OH-terminated amorphous Al2O3 (7.2 OH nm⁻²), MoF6 adsorbed on a full inhibitor layer of (dimethylamino)trimethylsilane (bound by SiMe3(NMe2) + H* → SiC3H9* + C2H7N; 2.7 per nm²), less one molecule per cell,, surface cell area 1.11 nm²; r2SCAN+rVV10 (remark: not checked against measurements; one patch of a glass that a learned potential made; the slab has a lower form); molecular adsorption energy (negative if bound): -1.03 eV
amorphous In-Ga-Zn oxide (In:Ga:Zn = 4:1:1), O atom (bonded to 3 In and 1 Ga; 3.33 Å from the defect) at an O vacancy (charge +2; the missing O was bonded to 2 In and 2 Zn; nearest metals In at 2.0 Å, Zn at 2.4 Å, In at 2.7 Å, Zn at 2.8 Å and In at 3.4 Å); r2SCAN (remark: not checked against measurements; a learned potential made the glass; includes a lasting rearrangement of the glass; without the cell's charged background, about 0.2 eV higher per unit of positive charge; with the core hole its sign may differ); initial-state O 1s binding-energy shift (relative to its element's mean in the defect-free film): 0.30 eV; initial-state O 1s binding-energy shift (relative to the same atom without the defect): 0.30 eV
bond scission of adsorbed Ru(PF3)3 that gives Ru(PF3)2* and PF3* on the Al-terminated (100) surface of RuAl; harmonic transition-state theory on optB88-vdW//rev-vdW-DF2 (remark: the same calculation in rev-vdW-DF2 missed its lab check on barriers; an adsorbate has partly split; the barrier may be too low, as DFT didn't follow the whole path); log10 of the backward rate constant in s⁻¹ (300 °C, per site at unit coverages): -0.4
In-Ga-Zn oxide (amorphous, 2:2:1 metal atomic ratio), O atom (bonded to 3 Ga; 2.74 Å from the defect) at interstitial H (charge +1; as a hydroxyl; nearest metals Ga at 2.5 Å, In at 2.7 Å, Ga at 2.8 Å, Zn at 2.8 Å and In at 2.9 Å); HSE06 on r2SCAN geometries (remark: such values missed their lab check; a learned potential made the glass); quadrupole coupling C_Q of ¹⁷O: -2.90 MHz
H2O adsorbate on Si(110) with a complete Si–H termination layer, molecular adsorption, coverage 0.80 nm⁻²; CCSD(T)-corrected RPA+rSE//r2SCAN+rVV10 (remark: not checked against measurements); adsorption energy (negative if bound): -0.11 eV
dissociative electron capture by gaseous PH3 to give PH2⁻ and atomic hydrogen; B2GP-PLYP-D3(BJ)//ωB97X-D3(BJ) (remark: not checked against measurements); thermochemical threshold energy at 0 K: 2.28 eV
gas-phase dissociation SiMe3(NMe2)⁺ → SiMe2(NMe2) + CH3⁺; ωB97M-V//ωB97X-D3(BJ) (remark: not checked against measurements); dissociation energy at 0 K: 6.15 eV
the gas-phase reaction HfCp2(NH2)2 → HfCp2(NH2) + NH2; a collision-limit estimate on PBE0-D3(BJ) (remark: not checked against measurements); log10 of an upper bound on the high-pressure rate constant in s⁻¹ (200 °C): -20.1; log10 of an upper bound on the high-pressure rate constant in s⁻¹ (300 °C): -13.5; log10 of an upper bound on the high-pressure rate constant in s⁻¹ (400 °C): -8.9
amorphous InGaZnO4 (cooled at 3 K/ps), O atom (bonded to 1 In, 1 Ga and 1 Zn; 2.86 Å from the defect) at interstitial H (charge -1; as a hydroxyl; nearest metals Ga at 2.4 Å, Ga at 2.5 Å, Zn at 2.5 Å, Ga at 2.8 Å and In at 2.8 Å); r2SCAN (remark: such values missed their lab check; a learned potential made the glass; the structure isn't a minimum in HSE06; metals trap two of the electrons, and in HSE06 such forms are almost never as stable as charge +1; includes a lasting rearrangement of the glass); quadrupole coupling C_Q of ¹⁷O: 4.86 MHz; field-gradient asymmetry η: 0.73
Ge(110) with a monolayer of H (one on each outermost Ge atom), etch step (*Ge)(*GeH)2GeH + HF(g) → (*GeH)2GeHF + *GeH (HF breaking the Ge-Ge back bond), cell area 1.36 nm²; HSE06-D3(BJ)//r2SCAN+rVV10 (remark: its k-points omit Γ, so the gap may be too wide); calculated gap of the thin slab with its surface states (before the step): 2.47 eV; highest occupied level of the slab (before the step, relative to vacuum): -5.14 eV; lowest unoccupied level of the slab (before the step, relative to vacuum): -2.67 eV; calculated gap of the thin slab with its surface states (at the transition state): 2.00 eV; calculated gap of the thin slab with its surface states (with the products adsorbed): 2.48 eV
gas-phase ligand exchange Cu(Me-amd) + SiH2Cl2 → CuCl + SiH2ClN(C(CH3)(NCH3))(CH3), Me-amd: N,N'-dimethylacetamidinate; ωB97X-D3(BJ); reaction entropy at 298 K and 1 bar: -16.1 J/(mol K); zero-point contribution to the reaction enthalpy: 4.1 kJ/mol
YPb2 [Cmcm, No. 63], after r2SCAN structural relaxation, unit cell with c < a < b; r2SCAN; ballistic conductance per area (across the (111) plane): 0.512 ×10¹⁵ S/m²
gas-phase dissociative electron attachment e⁻ + C5F12 → n-C4F9⁻ + CF3, parent molecule: perfluoropentane; ωB97M-V//ωB97X-D3(BJ) (remark: not checked against measurements); thermochemical threshold energy at 0 K: 1.79 eV
beta-Si3N4 [P63/m], Y on Si's site, net spin 1 μB at charge -2 and 0 μB at charge -3, in a metastable form at charge -2; HSE06 (remark: one charge is never the lowest (negative U); such values missed their lab check); relaxation energy (charge -2, from the geometry of charge -3): 1.94 eV; Huang Rhys factor (charge -2, from the geometry of charge -3): 43; effective phonon energy (charge -2, along the -2/-3 configuration coordinate): 41 meV; relaxation energy (charge -3, from the geometry of charge -2): 1.68 eV; Huang Rhys factor (charge -3, from the geometry of charge -2): 41; effective phonon energy (charge -3, along the -2/-3 configuration coordinate): 38 meV
Dy2O3 [Ia-3], Zr on Dy's site, on the 8a site with 6 O neighbours at a mean 2.28 Å, with the pure elements as reservoirs; HSE06 (remark: a lower state may be missing; a hybrid suits this metal reservoir poorly; the guest's 4f shell is frozen; not checked against measurements); formation energy with Fermi level in mid gap: -0.90 eV; most stable charge with Fermi level in mid gap: 1 e; formation energy with Fermi level at valence band top (charge +1): -3.64 eV; formation energy with Fermi level at valence band top (charge 0): 1.44 eV; formation energy with Fermi level at valence band top (charge -1): 6.84 eV
reactant complex of the gas-phase protolysis Ni(acac)2 + HCl → Ni(acac)Cl + Hacac, triplet; Hacac: acetylacetone (enol), acac: acetylacetonate; PBE0-D3(BJ)//ωB97X-D3(BJ) (remark: not checked against measurements; a ground state's spin is unsure); enthalpy at 298 K relative to the separated reactants: -36.5 kJ/mol
bare α-quartz SiO2(0001), closed by siloxane bridges, etch step (*O)4Si + H2O(g) → (*O)3Si(OH) + *OH (H2O breaking the Si-O back bond), 1.44 nm² cell; RPBE//r2SCAN+rVV10 (remark: r2SCAN+rVV10 missed its lab check on barriers; a higher saddle may lie on the way); activation barrier (from the adsorbed state): 3.08 eV; transition-state energy (relative to the separated reactants): 3.11 eV; reverse barrier (from an intermediate): 0.60 eV
the reaction Ru(C2H5)Cl3* → Ru(C2H4)Cl3* + H* on Ru(0001); optB88-vdW//rev-vdW-DF2 (remark: this method puts whole depositions too far uphill); reaction energy (each species adsorbed separately): -0.37 eV
interstitial-type H defect near the boundary of non-crystalline Al2O3 on non-crystalline InGa3Zn2O8, distance to interface 1 = 0.6 Å, in a-Al2O3, CN(O) = 1 at q = +1, CN(O) = 2 at q = -1; HSE06 (remark: one site in one model; one charge is only metastable; the H stays a proton, with its electrons on the stack's own atoms; this method missed its lab check; includes rebonding); mass-weighted displacement ΔQ between the charge states (+1/-1): 18.3 amu^½ Å
gas-phase DEA reaction AlBrI2 + e⁻ → AlI2 + Br⁻; B2GP-PLYP-D3(BJ)//ωB97X-D3(BJ) (remark: not checked against measurements); thermochemical threshold energy at 0 K: 0.83 eV
gas-phase dissociative ionization e⁻ + GeMeCl → GeMe + Cl⁺ + 2 e⁻; r2SCAN-D4//ωB97X-D3(BJ) (remark: not checked against measurements); thermochemical threshold energy at 0 K: 17.22 eV
B-substituted InGaZnO4 (R3m, 25% of the In sublattice, 3.1×10²¹ cm⁻³), Ga and Zn on separate crystal planes, periodically arranged neutral dopants, cell fixed to the undoped r2SCAN one, site point group m, spin-orbit interaction omitted; LAK on r2SCAN geometries (remark: not checked against measurements; the host is distorted throughout the cell); shift of the valence band edge on doping (aligned at the host's cores): 0.014 eV; spectral weight kept by the valence band edge: 84 %; share of the valence band edge on B: 0.0 %; shift of the conduction band edge on doping (aligned at the host's cores): 0.144 eV; spectral weight kept by the conduction band edge: 90 %; share of the conduction band edge on B: 1.0 %
aqueous cleavage of the Si-C bond of Si(OH)3-CH2Cl (a cluster model of a low-k film, as made or after a plasma) by water, in neat water with 3 additional explicit waters, associative route; ωB97M-V/SMD//B3LYP-D4 (remark: this method missed its lab check); gas-phase electronic part of the Gibbs energy barrier at 25 °C: 112.7 kJ/mol; continuum solvation part of the Gibbs energy barrier at 25 °C: 4.3 kJ/mol; zero-point part of the Gibbs energy barrier at 25 °C: 6.1 kJ/mol; thermal enthalpy part of the Gibbs energy barrier at 25 °C: -4.5 kJ/mol; entropic (-TΔS) part of the Gibbs energy barrier at 25 °C: 52.2 kJ/mol
HfZrO4 [Pc], La on Zr's site, polar orthorhombic phase, Hf and Zr in alternate (001) planes, charge +1, spin 1, about C1 symmetry, nucleus: La with 8 O at 2.29 to 3.00 Å, part of the defect, 4.72 Å from the atom with the most spin; PBEsol on HSE06 geometries (remark: a lower, rearranged state exists; the defect's images may have set the spin's place; the isotropic part lacks core polarization); isotropic ¹³⁹La hyperfine coupling a: 38.3 MHz; axial ¹³⁹La hyperfine coupling b (A∥ = a + 2b): 22.9 MHz
TiCuSi [Pnma], r2SCAN structure, axes b < a < c; LAK; ballistic conductance per area (across the (001) plane): 0.340 ×10¹⁵ S/m²; ballistic conductance per area (across the (100) plane): 0.494 ×10¹⁵ S/m²; ballistic conductance per area (across the (010) plane): 0.360 ×10¹⁵ S/m²; ballistic conductance per area (across the (110) plane): 0.389 ×10¹⁵ S/m²; ballistic conductance per area (across the (101) plane): 0.455 ×10¹⁵ S/m²; ballistic conductance per area (across the (011) plane): 0.359 ×10¹⁵ S/m²
freestanding HfO2 membrane with (111) faces and 3 cation layers, derived from the monoclinic P21/c polymorph, in-plane lattice constants optimized, areas taken before relaxation, unpassivated; one-shot HSE06 on r2SCAN+rVV10 orbitals and geometries (remark: not checked against measurements; the k-mesh can miss a band edge); ionisation energy (mean of both faces): 8.02 eV; electron affinity (mean of both faces): 2.10 eV; calculated band gap (counting any surface states): 5.9 eV
gas-phase reaction CH3CHNH → CH3CN + H2; optB88-vdW//PBE0-D3(BJ) (remark: not checked against measurements); reaction enthalpy at 298 K: 32.9 kJ/mol
reactant complex (RC) for the insertion reaction SiH2I2 + SiH2 → SiH3SiHI2 in the gas phase, singlet state; ωB97X-D3(BJ); entropy at 298 K and 1 bar relative to the separated reactants: -142.1 J/(mol K); I-Si distance (additional bond between the two reactants): 2.71 Å; I-Si Mayer bond order (additional bond between the two reactants): 0.59; total Hirshfeld charge on the first reactant's atoms: 0.17 e
TiOsP [P-62m, No. 189], cell and coordinates from the r²SCAN meta-GGA; LAK + Boltzmann transport with a constant mean free path (remark: the same calculation in r2SCAN missed its lab check; a component's sign depends on the scattering that is assumed; so anisotropic that a polycrystal's value can lie far from the mean); ordinary weak-field Hall coefficient at 295 K (negative if electron-like) (field along a): 1.54 ×10⁻¹⁰ m³/C; ordinary weak-field Hall coefficient at 295 K (negative if electron-like) (field along c): 9.96 ×10⁻¹⁰ m³/C; ordinary weak-field Hall coefficient at 295 K (negative if electron-like) (averaged over directions): 4.35 ×10⁻¹⁰ m³/C
the gas-phase reaction WCl2(NH2)4 → WCl(NH2)4 + Cl; PBE0-D3(BJ); bond dissociation enthalpy at 298 K: 241.1 kJ/mol; reaction entropy at 298 K and 1 bar: 151 J/(mol K)
the reaction Mo(NH2)Cl* → Mo(NH2)* + Cl* on Mo/N-terminated β-Mo2N(001); harmonic transition-state theory on rev-vdW-DF2 (remark: this method missed its lab check on barriers; the program warned about an electronic state); log10 of the forward rate constant in s⁻¹ (200 °C): 5.2; log10 of the forward rate constant in s⁻¹ (300 °C): 6.6; log10 of the forward rate constant in s⁻¹ (400 °C): 7.5
wurtzite GaN [P63mc], Mg on Ga's site next to a vacancy of Ga, charge -1, spin 3/2, about C1 symmetry, nucleus: Ga with 4 N at 1.93 to 1.95 Å, 5.15 Å from the atom with the most spin; HSE06 (remark: the sign means little, as η is near 1); quadrupole coupling eQVzz/h of ⁶⁹Ga: -8.61 MHz; field-gradient asymmetry η: 0.93